First-principles data

Sc2ZnO4 (R3m) was studied in PBEsol, where its me* equals 0.80 mₑ.
In4Se3S (P3m1) was studied in PBE+D3(BJ), where its me* equals 0.09 mₑ.
pyrite-type MgTe2 (+3% biaxial strain in the (111) plane) was studied in r2SCAN (remark: doubtful), where its me* equals 0.61 mₑ.
Zn6S5Se (P3m1) (-3% biaxial strain in the (0001) plane) was studied in PBEsol, where its me* equals 0.16 mₑ.
W4S7Se (P3m1) (-3% uniaxial strain along [11-20]) was studied in optB88-vdW (remark: doubtful), where its me* equals 0.58 mₑ.
Within PBE, Zn2HfSnN4 (Pc) (+0.75% uniaxial strain along [010]) is found to have a me* of 0.21 mₑ.
Within r2SCAN, CsCdBr3 (P63/mmc) (+1% uniaxial strain along [0001], other dimensions held) is found to have a me* of 0.33 mₑ.
Within LDA, InGa3Se2S2 (P3m1) (+1% biaxial strain in the (0001) plane) is found to have a me* of 0.11 mₑ.
cubic perovskite PbSnO3 (Pm-3m) was studied in PBEsol, where its me* equals 0.24 mₑ.
Hf2TiVO8 (Cm) (-0.75% uniaxial strain along [001]) was studied in r2SCAN (remark: doubtful), where its me* equals 3.82 mₑ.
Within PBE, HgZn3S4 (P3m1) (+1.5% biaxial strain in the (0001) plane, other dimensions held) is found to have a me* of 0.12 mₑ.
Y3Sc2InN6 (P2/m) was studied in PBEsol, where its me* equals 0.23 mₑ.
Na2Si2O5 (Ccc2) (+0.5% biaxial strain in the (001) plane) was studied in r2SCAN, where its me* equals 0.52 mₑ.
Within rev-vdW-DF2, BaSrHf2O6 (P4/mmm) is found to have a me* of 0.48 mₑ.
Na4Au2SbAs (Amm2) (+1.5% biaxial strain in the (100) plane) was studied in PBEsol (remark: doubtful), where its me* equals 0.12 mₑ.
LaAs3O8 (Cm) was studied in LDA, where its me* equals 1.32 mₑ.
CsLiSnN2 (P-4m2) was studied in PBEsol, where its me* equals 0.20 mₑ.
Within PBE, GaAlSb2 (R3m) (-1.5% uniaxial strain along [11-20]) is found to have a me* of 0.04 mₑ.
ZrTi2O6 (C2) (+1.5% biaxial strain in the (100) plane, other dimensions held) was studied in LDA, where its me* equals 1.12 mₑ.
Within GLLB-SC, Ga3AlPAs3 (Cm) (+2.4% biaxial strain in the (010) plane, other dimensions held) is found to have a me* of 0.07 mₑ.
Within PBE+SOC, a sheet of MoO3 (-0.75% biaxial strain in its plane) is found to have a me* of 0.52 mₑ.
Within LAK, 27R-SiC is found to have a me* of 0.40 mₑ. Measurements on SiC (α, P63mc) find an electron mass of 0.6 m_e (averaged effective mass).
α-Si3N4 (+2.4% biaxial strain in the (11-20) plane) was studied in GFN1-xTB (tight binding), where its me* equals 0.91 mₑ. Experiment gives Si3N4 (amorphous) an electron mass of 0.5 m_e (film, approximate value).
Within RPBE, TiSiC2 (P63mc) is found to have a me* of 0.38 mₑ.
Within PBEsol, In5GaAl2N8 (Cm) (-2.4% biaxial strain in the (001) plane) is found to have a me* of 0.10 mₑ.
Within PBEsol, AlGaN2 (Pmc21) is found to have a me* of 0.25 mₑ.
Zr2N2O (I4/mmm) was studied in PBE (remark: doubtful), where its me* equals 0.34 mₑ.
Within PBEsol, In2AlGaN4 (Cm) (+1% biaxial strain in the (100) plane, other dimensions held) is found to have a me* of 0.10 mₑ.
Within r2SCAN+rVV10, ZnPb3O4 (P4mm) (-0.5% uniaxial strain along [100]) is found to have a me* of 0.46 mₑ.
K4Cl3Br (Pmmm) (-1.2% biaxial strain in the (010) plane) was studied in LDA, where its me* equals 0.35 mₑ.
Ba2AgSb (Fm-3m) (+1% biaxial strain in the (110) plane) was studied in r2SCAN, where its me* equals 0.17 mₑ.
Within PBE, CuBiCl4 (C2/m) is found to have a me* of 0.70 mₑ.